With transition-state theory on PBEsol with r²SCAN+rVV10's prefactor, we obtain for one Ni adatom at the A step of Ir(111), the step with a square microfacet (remark: the same calculation in r2SCAN+rVV10 missed its lab check on barriers; functionals disagree on its spin) a rate per path of hopping on the terrace (25 °C) of 7.3e+08 s⁻¹, a rate per path of hopping on the terrace (100 °C) of 3.9e+09 s⁻¹, a rate per path of hopping on the terrace (250 °C) of 2.6e+10 s⁻¹ and a rate per path of hopping on the terrace (400 °C) of 7.4e+10 s⁻¹. With HSE06, we obtain for an O vacancy near the amorphous SiO2/β-Ga2O3(010) interface (5.3 Å into the β-Ga2O3 from interface 1, at a site bonded to 3 Ga, Fermi level at the VBM of β-Ga2O3, against O2 molecules) (remark: one site in one model; not checked against measurements) a formation energy (charge +2) of -1.19 eV, a formation energy (charge +1) of 2.05 eV and a formation energy (charge 0) of 4.60 eV. Calculations on the second transition state for Ge–O bond cleavage by aqueous F⁻ in the GeO2 cluster model Ge(OH)3-OGe(OH)3 (2 further explicit waters, etchant at 1 mol/L, associative path; at this point: Ge-O breaks) with B3LYP-D4/C-PCM yield a Ge-O distance (bond to the leaving group) of 2.681 Å and a magnitude of the imaginary frequency of 97 cm-1. Calculations on chlorine at the coincidence-lattice interface between the (001) faces of W and TiN (most stable interstitial site, one solute atom per 0.80 nm², matched at 8:9 surface cells, rotated by 45°, TiN strained by -0.2% and -0.2%) with r2SCAN (remark: not checked against measurements; an idealized interface, with no sites tried inside the TiN) yield a segregation energy from a substitutional site in bulk W (negative if bound) of -4.16 eV. With HSE06, we obtain for the vacancy–hafnium complex (v_Ga–Hf_In) in InGaZnO4 (indium gallium zinc oxide) in P2/m (with its cations ordered, on the In site with 6 O neighbours at a mean 2.19 Å, net spin 1 μB at charge +1 and 2 μB at charge 0, in a metastable form at charge +1) (remark: may be a broken-symmetry spin state; one charge is never the lowest (negative U)) a transition level above valence band (+1/0) of 0.42 eV and a transition level below conduction band (+1/0) of 2.60 eV. Calculations on the fifth intermediate in the aqueous cleavage of the Si-N bond of Si(NH2)2-NH in the ring Si(NH2)2NH(SiH2NH)3 (a cluster model of silicon nitride) by water (helped by H3PO4) (3 further explicit waters, etchant at 1 mol/L, associative path; at this point: adduct) with B3LYP-D4/C-PCM yield a Si-N distance (bond to the leaving group) of 1.754 Å, a Si-O distance (new bond) of 1.661 Å and an angle between the new bond and the bond to the leaving group of 118 degrees. With r²SCAN with HSE06 band edges, we obtain for oxygen in an interstitial position in InAlP2 in P-4m2 (remark: a lower state may be missing) a transition level above valence band (0/-2) of 1.68 eV and a transition level below conduction band (0/-2) of 0.59 eV. With RPBE//rev-vdW-DF2, we obtain for the reaction Cu(hfac)(vtms)* + H* → Cu(vtms)* + Hhfac* on Al/Cu-terminated θ-CuAl2(101) (Hhfac: hexafluoroacetylacetone (enol), hfac: hexafluoroacetylacetonate, vtms: vinyltrimethylsilane, SiC5H12) (remark: only an estimate, as no saddle converged) an activation barrier from the separately adsorbed reactants of 1.02 eV. Calculations on the short-circuited Ir/o-Hf0.5Zr0.5O2/Ir heterostructure (polar Pca2_1 phase, all layers (111)-oriented) (6 cation planes thick, ordered alloy, fcc Ir strained to fit the film, abrupt single-domain model, polarization counted from cubic fluorite, with 1 O added for each outermost cation at its top interface, polarized away from the top interface) with LDA on r²SCAN+rVV10 geometries (remark: not checked against measurements; includes any change in the interface's reconstruction) yield an energy change from the stoichiometric interface (relative to O2 at 0 K, uncorrected) of -1.36 eV per O added. With r2SCAN, we obtain for As on Si's site next to C on O's site in α-quartz SiO2 in P3221 (net spin 2 μB at charge +3 and 1 μB at charge +2, in a metastable form at charge +2) (remark: it has rearranged away from the named sites; one charge is never the lowest (negative U); the same atoms are lower as another defect; the spin is unsure; the pair isn't bound at some charges; an unsure charge correction; such energies were too low in their lab check) a vertical emission energy if radiative (electron capture at charge +3) of 5.04 eV and a vertical photoionization energy (hole release from charge +3) of 1.57 eV. Calculations on gaseous Nb(NEt2)2 (name: bis(diethylamido)niobium) with binary-encounter-Bethe (BEB) theory on G0W0 levels//ωB97X-D3(BJ) (remark: not checked against measurements) yield an electron-impact ionization rate coefficient (Maxwellian electrons, kT = 2 eV) of 3.4e-15 m³/s, an electron-impact ionization rate coefficient (Maxwellian electrons, kT = 3 eV) of 1.6e-14 m³/s, an electron-impact ionization rate coefficient (Maxwellian electrons, kT = 5 eV) of 7.1e-14 m³/s and an electron-impact ionization rate coefficient (Maxwellian electrons, kT = 10 eV) of 3e-13 m³/s. Calculations on a Hf atom (bonded to 4 O, and to 2 O of the surface) of intact adsorbed Hf(OMe)4 on hydroxylated anatase TiO2(001) surface (4.7 terminal OH/nm²) (coverage 0.78 per nm²) with HSE06 ΔSCF on r²SCAN+rVV10 geometries (remark: its lab check passed, but had no case like this; the real surface's full reconstruction is left out; its calibration, in a metal, may not carry over; less sure for a transition metal in a compound) yield a core-level Hf 4f7/2 binding energy (from the vacuum level of the adsorbate-free surface, calibrated to one measured line) of 22.32 eV.